DFT results

Crystal  System  Method  Remark  Result
SiO$_2$ film on Si$_3$N$_4$  N atom (bonded to 1 N at 1.51 Å and 2 Si at 1.72 to 1.82 Å; 2.6 Å from the defect's centre; 3.5 Å into the amorphous Si3N4 from the interface) at interstitial O (charge 0; 2.4 Å into the amorphous Si3N4 from the interface) in a stack  r2SCAN ΔSCF on HSE06 geometries  atoms' shifts narrowly missed their lab check; one small model of the interface; atoms move off their sites  N 1s core-electron binding energy shift (ΔCEBE), zeroed at the interior average of the amorphous Si$_3$N$_4$ film without the defect 1.25 eV
hydroxylated monoclinic ZrO2(-111), with 4.5 bridging OH per nm²  N atom (bonded to 2 H and N; donating an H bond to O) of intact adsorbed N2H4, coverage 0.75 per nm²  HSE06 ΔSCF on r2SCAN+rVV10 geometries  not checked against measurements  N 1s BE shift (reference: N attached to N and 2 H in N$_2$H$_4$ vapor) -0.96 eV
clean C54 TiSi$_2$(001) surface  N atom (in C9H24N3Ti; bonded to 2 C and Ti, and to Ti of the surface) of reacted Ti(NEtMe)4 (split into C9H24N3Ti (on Si and Ti) and C3H8N (on Ti)), coverage 0.64 × 10¹⁴ cm⁻²  r2SCAN ΔSCF on r2SCAN+rVV10 geometries  not checked against measurements; the thin slab distorts; the surface is metastable, as it has a lower form; other products may be lower  core-level N 1s binding-energy shift (relative to N bonded to 2 C and Ti in gaseous Ti(NEtMe)4, after adding the adsorbate-free surface's work function) -0.59 eV; initial-state part of the N 1s shift (relative to N bonded to 2 C and Ti in gaseous Ti(NEtMe)4, after adding the adsorbate-free surface's work function) 1.25 eV; final-state (screening) part of the N 1s shift (relative to N bonded to 2 C and Ti in gaseous Ti(NEtMe)4, after adding the adsorbate-free surface's work function) -1.84 eV
bare (111)-oriented platinum surface  N atom (in C6H18N3Ti; bonded to 2 C and Ti, and to Pt of the surface; one of 2 alike) of the adsorbed product of the step Ti(NMe2)4 → Ti(NMe2)3* + NMe2*, coverage 0.94 × 10¹⁴ cm⁻²  RPBE ΔSCF on r2SCAN+rVV10 geometries  not checked against measurements; the program warned about the relaxation's electronic state; the product may have lower forms  N 1s BE shift vs. N bonded to 2 C and Ti in Ti(NMe2)4(g) (adsorbate-free surface WF added) 1.23 eV
bare monoclinic HfO2(001)  N atom (bonded to N, and to Hf of the surface) of intact adsorbed N2, coverage 0.95 per nm²  r2SCAN ΔSCF on r2SCAN+rVV10 geometries  not checked against measurements; the surface is metastable, as it has a lower form; less sure, as electrons probably drifted into a level that the hole pulls down  N 1s core-level shift with respect to N bound to another N in gaseous N$_2$ -1.38 eV; final-state part of ΔBE(N 1s) vs. N bonded to N in N$_2$(g) -2.89 eV
Si$_3$N$_4$ on polar Al$_{0.25}$Ga$_{0.75}$N surfaces  N atom (bonded to 1 H at 1.03 Å, 2 Si at 1.90 to 1.91 Å and 1 Ga at 2.12 Å; 4.0 Å from the defect's centre; 1.4 Å into the amorphous Si3N4 from the interface at the metal face (0001) of Al0.25Ga0.75N) at a Ga dangling bond (backed by three N) (charge +1; 1.1 Å into the Al0.25Ga0.75N from the interface at the metal face (0001) of Al0.25Ga0.75N) in a stack  PBEsol ΔSCF on HSE06 geometries  atoms' shifts narrowly missed their lab check; one small model of the interface  N 1s core-level shift relative to the same atom in the defect-free structure 0.44 eV; N 1s ΔBE, initial-state part (with defect minus without, same atom) 0.43 eV; ΔE$_B$^final(N 1s), screening term only, vs. the same atom without the defect 0.01 eV
bare GaAs (110) substrate  N atom (bonded to H and 2 C, and to Ga of the surface) of intact adsorbed HNMe2, coverage 0.74 × 10¹⁴ cm⁻²  r2SCAN ΔSCF on r2SCAN+rVV10 geometries  not checked against measurements  core-level N 1s binding-energy shift relative to N bonded to H and 2 C in gaseous HNMe2 0.45 eV; initial-state part of the N 1s shift (relative to N bonded to H and 2 C in gaseous HNMe2) 2.94 eV; final-state (screening) part of the N 1s shift (relative to N bonded to H and 2 C in gaseous HNMe2) -2.49 eV
bare Si(100) in the p(2×2) buckled-dimer reconstruction  N atom (bonded to 2 C and Hf; one of 2 alike) of intact adsorbed Hf(NEtMe)4, coverage 0.42 × 10¹⁴ cm⁻²  HSE06 ΔSCF on r2SCAN+rVV10 geometries  not checked against measurements  change in N 1s binding energy from its value for N bonded to 2 C and one Hf in tetrakis(ethylmethylamido)hafnium(IV) vapour 0.18 eV
α-cristobalite SiO2(101) with 4.9 single silanols per nm²  N atom (in C9H16HfN2; bonded to 2 C and Hf; accepting an H bond from O) of the adsorbed product of the step O-Hf(C5H5)(NMe2)2* + H → O-Hf(C5H5)(NMe2)(NMeCH2)* + H2 (earlier: HfCp(NMe2)3 binds at O-H and loses NMe2 as HNMe2), coverage 0.61 per nm²  PBEsol ΔSCF on r2SCAN+rVV10 geometries  not checked against measurements; the product may have lower forms  core-level shift of N 1s, referenced to N bonded to 2 C and Hf in isolated HfCp(NMe2)3, mean of 3 such atoms 0.60 eV
bare (110)-oriented molybdenum surface  N atom (in C8H20N2Si; bonded to 2 C and Si) of reacted SiH2(NEt2)2 (split into C8H21N2Si (on Mo) and H (on Mo)), coverage 0.65 × 10¹⁴ cm⁻²  PBEsol ΔSCF on r2SCAN+rVV10 geometries  not checked against measurements; other products may be lower  core-level N 1s binding-energy shift (relative to N bonded to 2 C and Si in gaseous SiH2(NEt2)2, after adding the adsorbate-free surface's work function) -0.66 eV
hexagonal BN  defect pair of substitutional Al on the B site and a N-on-B antisite, at the measured lattice, charge 0, atom: N with 3 N at 1.42 to 1.50 Å, part of the defect  HSE06 ΔSCF on r2SCAN geometries  such values missed their lab check  E$_B$(N 1s) − E$_B$(N 1s, perfect crystal) 3.37 eV
bare (110)-oriented copper surface  N atom (in NH2; bonded to 2 H, and to 2 Cu of the surface) of the adsorbed product of the step NH3 → NH2* + H* (NH3 dissociates at a bond to H), coverage 0.93 × 10¹⁴ cm⁻²  r2SCAN ΔSCF on r2SCAN+rVV10 geometries  not checked against measurements; the product may have lower forms  work-function-corrected N 1s binding energy shift vs. N with 3 bonded H neighbours in NH$_3$ vapour (Φ of the adsorbate-free surface added) -3.49 eV; initial-state N 1s binding energy shift (vs. N bound to 3 H in gaseous NH$_3$, work function of the adsorbate-free surface added) 0.73 eV; final-state (FS) term of the N 1s CLS (ref. N bound to 3 H in NH$_3$ gas, adsorbate-free surface WF added) -4.22 eV
OH-terminated anatase TiO$_2$(001) (4.7 terminal OH nm⁻²)  N atom (in C8H26N4Zr; bonded to H, 2 C and Zr; donating an H bond to O; one of 2 alike) of reacted Zr(NMe2)4 (turned into C8H26N4Zr (with H2 from the slab, on O)), coverage 0.78 × 10¹⁴ cm⁻²  HSE06 ΔSCF on r2SCAN+rVV10 geometries  not checked against measurements; the real surface's full reconstruction is left out; other products may be lower  core-level shift (CLS) of N 1s relative to N with 2 C and one Zr as bonded neighbours in the isolated Zr(NMe2)4 molecule 2.21 eV
pseudomorphic Al$_{0.25}$Ga$_{0.75}$N layer on a GaN(0001) substrate  N atom (bonded to 4 Ga at 1.86 to 2.01 Å; 3.2 Å from the defect's centre; 3.5 Å into the GaN from the interface at the N face (000-1) of GaN) at an N vacancy (charge +3; 3.6 Å into the GaN from the interface at the N face (000-1) of GaN) in a stack  HSE06 ΔSCF  atoms' shifts narrowly missed their lab check; one small model of the interface; the alloy is an ordered stand-in  N 1s binding energy shift referenced to the average in the interior of defect-free GaN 1.29 eV
Al$_2$SiO$_5$-covered GaN(0001)  N atom (bonded to 1 Si at 1.89 Å and 3 Ga at 1.97 to 1.98 Å; bonded to the added Si; 1.6 Å into the GaN from the interface at the Ga face (0001) of GaN) at a Ga dangling bond (backed by three N) with Si in place of the Ga (charge 0; 0.7 Å into the GaN from the interface at the Ga face (0001) of GaN) in a stack  r2SCAN ΔSCF on HSE06 geometries  atoms' shifts narrowly missed their lab check; one small model of the interface  N 1s core-level shift relative to the same atom in the defect-free structure 0.16 eV
Si$_3$N$_4$ on polar GaN surfaces  N atom (bonded to 3 Ga at 1.87 to 1.88 Å; 3.6 Å from the defect's centre; 0.8 Å into the GaN from the interface at the N face (000-1) of GaN) at a Si dangling bond (backed by three N) (charge 0; spin moment 1 μB; 1.0 Å into the amorphous Si3N4 from the interface at the N face (000-1) of GaN) in a stack  HSE06 ΔSCF  atoms' shifts narrowly missed their lab check; one small model of the interface; the mean of any spin-split line  N 1s binding energy shift referenced to the average in the interior of defect-free GaN -0.90 eV